DFT results

At the PBEsol+DMFT level, V3Mo (Cmcm) shows a largest lasting moment of a d shell in the paramagnet of 0.369 μB, a largest instantaneous moment of a d shell of 1.930 μB and a mass enhancement of the quasiparticles of 1.301. At the r2SCAN meta-GGA level, orthorhombic ordered Ge0.125Si0.875 (#25) (+1% uniaxial strain along [001]) shows a longest distance from Si to its first shell of neighbours of 2.402 Å and a mean transverse strain of -0.260 %.